unsupported 16-cation-layer (101) slab cleaved from ferroelectric o-HfO2 (Pca21), bulk P ∥ c, clean slab, +/− faces set by P as cut | one-shot HSE06 on r²SCAN+rVV10 orbitals and geometries (remark: not checked against measurements; the film left that phase as it relaxed, and what it became depends on the search; the phase may yet survive in DFT; a lower form may have been missed; the k-mesh can miss a band edge) | IE (positive polar face) 6.23 eV | ionization energy of the negative polar surface 6.55 eV | P+ surface electron affinity 1.85 eV | P− surface electron affinity 2.17 eV | computed VBM–CBM gap (counting any surface states) 4.38 eV